DFT (r2SCAN) run on Al₃Au₄Ca₂Ga [P-4m2, no. 115] finished: width of hyperbolic range = 0.00 eV, mean interband ε2 from 800 to 2500 nm = 48
DFT (r2SCAN) run on AlCuY [P-62m, no. 189] finished: width of hyperbolic range = 0.00 eV, mean interband ε2 from 800 to 2500 nm = 30
DFT (r2SCAN) run on Pd₂Sc₂Zn [Immm, no. 71] finished: width of hyperbolic range = 0.00 eV, mean interband ε2 from 800 to 2500 nm = 35
r²SCAN+rVV10 run on Ni₅SnTe₂ [I4/mmm, no. 139] finished: width of hyperbolic range = 0.00 eV, mean interband ε2 from 800 to 2500 nm = 38
DFT (r2SCAN) run on FeMnTi [Imma, no. 74] finished: width of hyperbolic range = 0.00 eV, mean interband ε2 from 800 to 2500 nm = 41
DFT (r2SCAN) run on IrPtSr [Imma, no. 74] finished: width of hyperbolic range = 0.00 eV, mean interband ε2 from 800 to 2500 nm = 46
DFT (r2SCAN) run on Y3Cu8Al3 [Immm] finished: width of hyperbolic range = 0.00 eV, mean interband ε2 from 800 to 2500 nm = 54
DFT (r2SCAN) run on FeV₃Zr₂ [R-3m, no. 166] finished: width of hyperbolic range = 0.00 eV, mean interband ε2 from 800 to 2500 nm = 49
DFT (r2SCAN) run on Mg8Ag2Sn [Imm2] finished: width of hyperbolic range = 0.00 eV, mean interband ε2 from 800 to 2500 nm = 56
DFT (r2SCAN) run on Ag₆MgSn [P4/mmm, no. 123] finished: width of hyperbolic range = 0.00 eV, mean interband ε2 from 800 to 2500 nm = 35
DFT (r2SCAN) run on AgCoInLa₂ [P4/mmm, no. 123] finished: width of hyperbolic range = 0.00 eV, mean interband ε2 from 800 to 2500 nm = 40
DFT (r2SCAN) run on IrY₄Zn₃ [P4/mmm, no. 123] finished: width of hyperbolic range = 0.00 eV, mean interband ε2 from 800 to 2500 nm = 20
DFT (r2SCAN) run on AuGa₂Mg [Cmcm, no. 63] finished: width of hyperbolic range = 0.00 eV, mean interband ε2 from 800 to 2500 nm = 34
DFT (r2SCAN) run on La2IrPdAs2O2 [P-4m2] finished: width of hyperbolic range = 0.76 eV, mean interband ε2 from 800 to 2500 nm = 8.2
DFT (r2SCAN) run on BaNi₂SbSn [P4/nmm, no. 129] finished: width of hyperbolic range = 0.00 eV, mean interband ε2 from 800 to 2500 nm = 24
DFT (r2SCAN) run on Au₄Ga₃SiSr₂ [P-4m2, no. 115] finished: width of hyperbolic range = 0.00 eV, mean interband ε2 from 800 to 2500 nm = 40
r²SCAN+rVV10 run on La4ReBr5 [C2/m] finished: width of hyperbolic range = 0.45 eV, mean interband ε2 from 800 to 2500 nm = 1.9
DFT (r2SCAN) run on Ga₆Sc₅Y [Immm, no. 71] finished: width of hyperbolic range = 0.00 eV, mean interband ε2 from 800 to 2500 nm = 29
DFT (r2SCAN) run on Ag₅Al₅Ba₂ [Pmmm, no. 47] finished: width of hyperbolic range = 0.00 eV, mean interband ε2 from 800 to 2500 nm = 28
DFT (r2SCAN) run on Ca3Au2Bi [P-3m1] finished: width of hyperbolic range = 0.00 eV, mean interband ε2 from 800 to 2500 nm = 29
DFT (r2SCAN) run on AgCaZn₁₀ [Pmmm, no. 47] finished: width of hyperbolic range = 0.00 eV, mean interband ε2 from 800 to 2500 nm = 51
r²SCAN+rVV10 run on Sb (elemental antimony) [Pmma, no. 51] finished: width of hyperbolic range = 0.00 eV, mean interband ε2 from 800 to 2500 nm = 70
DFT (r2SCAN) run on AgCa₆Ga₂ [P4₂/mnm, no. 136] finished: width of hyperbolic range = 0.00 eV, mean interband ε2 from 800 to 2500 nm = 46
r²SCAN+rVV10 run on Bi₂Pd₂Sr [C2/m, no. 12] finished: width of hyperbolic range = 0.00 eV, mean interband ε2 from 800 to 2500 nm = 17